First-principles data

We ran r²SCAN+rVV10 on a Ni(111) coating on YF<sub>3</sub>(001) (β-YF3 structure) (remark: this method failed a lab check: a work of adhesion's change between two substrates) and found that its W<sub>sep</sub> is 0.79 J/m^2, its W<sub>adh</sub> (upper limit 2 × metal surface energy) is 0.79 J/m^2 and its Young's contact angle is 133 deg.
When cubic YN(100) with a tetragonal AlInP<sub>2</sub>(001) [zincblende (100)] overlayer is calculated with r²SCAN+rVV10 with HSE06 band edges, the valence band offset E<sub>v</sub>(AlInP<sub>2</sub>) − E<sub>v</sub>(YN) is 0.44 eV and the conduction band offset E<sub>c</sub>(AlInP<sub>2</sub>) − E<sub>c</sub>(YN) is 1.56 eV.
We ran r²SCAN with hybrid band edges on the B<sub>0.7</sub>Y<sub>0.3</sub>O<sub>1.5</sub>/GaN interface (remark: a learned potential made the glass) and found that its valence-edge offset (hole barrier) is 1.546 eV.
We ran DFT-r2SCAN on the Sr<sub>5</sub>Si<sub>3</sub>/Si(100) interface, with Er segregated at the interface and found that its interface energy E<sub>int</sub> is 0.07 J/m^2.
We ran r²SCAN+rVV10 on the trigonal GeO<sub>2</sub>(10-10)/monolayer WS<sub>2</sub> interface (remark: an idealized interface; this method failed its lab check) and found that its inverse interface capacitance (electronic response only) is 9.1 m²/F and its interface contribution to EOT (frozen ions) is 3.1 Å.
When the NbPd<sub>3</sub>/ZnO(000-1) interface is calculated with r²SCAN with HSE06 band edges (remark: this method failed its lab check), the n-type Schottky barrier height is 0.25 eV and the p-type Schottky barrier height is 2.25 eV.
We ran r²SCAN+rVV10 with HSE06 band edges on a Sn(100) coating on ZnAl<sub>2</sub>O<sub>4</sub>(001) (spinel structure) and found that its n-type Schottky barrier height is 2.54 eV.
We ran r²SCAN+rVV10 on the cubic LaMg(110)/rhombohedral BaGeF<sub>6</sub>(11-20) interface and found that its shortest interatomic distance across the interface is 2.26 Å and its interfacial dipole shift is 0.67 eV.
We ran r²SCAN with HSE06 band edges on largely disordered LaPd on amorphous HfSiO4 with 2 O/nm² between them (remark: a learned potential made the glass; doubtful) and found that its p-type Schottky barrier height is 4.96 eV.
When the TiS<sub>2</sub>/monolayer Bi<sub>2</sub>Se<sub>3</sub> contact is calculated with r²SCAN+rVV10 with HSE06 band edges (remark: this method failed a lab check: a barrier's change between two contacts, against spectra), the p-type Schottky barrier height is 0.547 eV.
We ran r²SCAN+rVV10 on the layered LiNbO<sub>2</sub>(0001)/ferroelectric orthorhombic HfO<sub>2</sub>(210) interface and found that its W<sub>sep</sub> is 1.72 J/m^2, its shortest interatomic distance across the interface is 1.76 Å and its interfacial dipole shift is -2.36 eV.
When a fcc Au(100) contact to anti-Ruddlesden–Popper Ca<sub>4</sub>Bi<sub>2</sub>O(001) is calculated with r²SCAN+rVV10 with HSE06 band edges (remark: this method failed a lab check: a barrier's change between two metals on one substrate), the n-type Schottky barrier height is 0.67 eV and the p-type Schottky barrier height is 0.25 eV.